Calculations on substitutional rhenium on the molybdenum site (14-fold site) in Mo3Ta2 (space group I4/mmm) (1 in every 15 substituted) with HISS yield a density of electronic states g(E) within roughly 0.4 eV on either side of the Fermi level of 0.419 states/eV per atom.

With r²SCAN, we obtain for substitutional antimony on the sulfur site (site 3 of 3) in Ag2S3Si (space group P21/c) (1 in every 12 substituted) a ΔE_sub of 2.03 eV.

With HSE, we obtain for the (11-20) surface of Sn3Ge4C (space group P3m1) (8.1 Å film) a calculated VBM–CBM gap of 0.00 eV.

Calculations on CoCu7Pd (space group Imm2) with GGA-PBEsol yield a ρ of 9.658 g cm⁻³, an average nearest-neighbor distance ⟨dNN⟩ of 2.489 Å, a lattice parameter a of 3.606 Å, a length of lattice vector b of 7.622 Å, a cell parameter along the c axis of 7.634 Å and an average distance from Pd to its 12 nearest neighbors of 2.577 Å.

Calculations on a (10-11)-oriented Cu2Ir3 surface (space group R-3m) (4.6 Å thin film) with BLYP (remark: doubtful: it includes the strain energy of another functional's geometry) yield a specific surface energy of 2.00 J/m^2.

With r²SCAN+D3(BJ), we obtain for NbS3SeW (space group P3m1) a density of electronic states g(E) within roughly 0.4 eV on either side of the Fermi level of 0.369 states/eV per atom.

With LDA, we obtain for P substituting for S (site 1 of 3) in PdNb2S6 (space group C2/m) (1 in 18) (remark: doubtful: it includes the strain energy of another functional's geometry) a ΔE_sub of 1.70 eV.

With r²SCAN, we obtain for substitutional silicon on the vanadium site (12-fold site) in Se4V5 (space group I4/m) (1 in every 15 substituted) a ΔE_sub of 0.80 eV.

Calculations on the (10-10) surface of NiAs-type NbS (space group P63/mmc) (8.5 Å film) with HSE yield an electron work function of 4.16 eV.

With HSE, we obtain for Ag3AsK3Sb (space group R3m) a ΔEf of -0.41 eV/atom.

With rVV10, we obtain for a neutral antimony monovacancy (site 4 of 4) in Bi2Sb4Te9 (space group P3m1) (45-atom cell, μi = μi(pure element)) a defect formation enthalpy ΔHf of 1.83 eV.

With WC, we obtain for substitutional antimony on the silicon site in wurtz-stannite CZSiS (1 in every 4 substituted) a M_tot per cell of 0.988 μ_B and a largest local spin magnetic moment μ_spin of 0.173 μ_B.

Calculations on P substituting for O (site 2 of 3) in ScAu3O6 (space group P-1) (16.7% P) with r²SCAN+rVV10 yield a calculated width of the largest electronic gap close to EF of 1.838 eV and a calculated electronic gap between occupied and empty levels of 0.000 eV.

Calculations on a neutral germanium antisite on the silicon site in Ge2IrLaSi (space group I4mm) (25-atom cell, μi = μi(pure element)) with rev-vdW-DF2 (remark: doubtful: it includes the strain energy of another functional's geometry) yield a defect formation enthalpy ΔHf of 0.18 eV.

Calculations on a neutral As vacancy in Y3AsTe2 (space group P-3m1) (54-atom cell, from the pure elements) with SevenNet-l3i5 (machine-learned potential) yield a defect formation enthalpy ΔHf of 3.87 eV.

Calculations on Ag4AlGaY6 (space group I4/mmm) with HSE (remark: doubtful: it includes the strain energy of another functional's geometry) yield a ΔEf of -0.44 eV/atom.

Calculations on a (110)-oriented Al2AuSc3 surface (space group P4/mmm) (7.2 Å thin film) with PET-OMat-S (machine-learned potential) yield a specific surface energy of 1.20 J/m^2.

Calculations on a (11-20)-oriented Au2Ga2SnSr surface (space group P-3m1) (9.0 Å thin film) with r²SCAN yield a density of electronic states g(E) within roughly 0.2 eV on either side of the Fermi level of 0.387 states/eV per atom.

Calculations on a neutral tungsten monovacancy (14-fold site) in MoW (space group R3) (supercell size: 32 atoms, chemical potential limit: W-rich) with r²SCAN yield a defect formation enthalpy ΔHf of 3.64 eV.

Calculations on a (11-20)-oriented F6MgPb surface (space group R-3) (8.0 Å thin film) with r²SCAN yield a specific surface energy of 0.73 J/m^2.

Calculations on F substituting for S (site 1 of 3) in Sr2Hf3S8 (space group C2/m) (1 in 16) with HSE yield a ΔE_sub of -1.02 eV.

Calculations on AlB2La3Pt9 (space group P-3m1) with HSE yield a density of electronic states g(E) within roughly 0.4 eV on either side of the Fermi level of 0.237 states/eV per atom.

With HSE12s, we obtain for a (100)-oriented Al3Pt surface (space group Pnma) (10.2 Å thin film) (remark: doubtful: it includes the strain energy of another functional's geometry) a specific surface energy of 1.65 J/m^2.

With r²SCAN+D3(BJ), we obtain for ClSSc (space group Pmmn) an electron effective mass of 0.87 m_0.